With r2SCAN meta-GGA, we obtain for Hf on Si's site next to a vacancy of N in beta-Si3N4 in P63/m (charge -1, on the N site with 3 Si at 1.73 Å) (remark: such values missed their lab check) an initial-state ΔBE(N 1s) vs. defect-free crystal (single atom at r = 2.4 Å from defect center) of -1.38 eV, an initial-state chemical shift of the N 1s binding energy with respect to the defect-free host, averaged over 2 atoms located 2.5 Å from the center of the defect of -1.29 eV, an initial-state N 1s ΔBE referenced to the defect-free host (1 atom, distance to defect center 2.8 Å, algebraic minimum over 2 nonequivalent sites at that distance) of -0.44 eV, a nitrogen 1s initial-state chemical shift in binding energy, referenced to the perfect lattice and averaged over the 2 atoms in the higher-valued of 2 distinct sets lying 2.8 Å from the centre of the defect of 0.10 eV, an initial-state chemical shift of the N 1s binding energy with respect to the defect-free host, averaged over 2 atoms located 3.2 Å from the center of the defect of -0.76 eV and an initial-state chemical shift of the N 1s binding energy with respect to the defect-free host, averaged over 2 atoms located 3.3 Å from the center of the defect of -0.50 eV.
Calculations on a Be–Zr defect pair (Be_{Al}–Zr_{Al}) in AlN (aluminum nitride) (charge 0) with r2SCAN meta-GGA (remark: such values missed their lab check) yield an initial-state ΔBE(N 1s) vs. defect-free crystal (single atom at r = 1.2 Å from defect center) of -0.13 eV, an initial-state ΔBE(N 1s) vs. defect-free crystal (single atom at r = 1.9 Å from defect center) of 0.14 eV, an initial-state chemical shift of the N 1s binding energy with respect to the defect-free host, averaged over 2 atoms located 2.7 Å from the center of the defect of 0.20 eV, an initial-state chemical shift of the N 1s binding energy with respect to the defect-free host, averaged over 2 atoms located 2.8 Å from the center of the defect of -0.46 eV and an initial-state ΔBE(N 1s) vs. defect-free crystal (single atom at r = 3.4 Å from defect center) of 0.40 eV.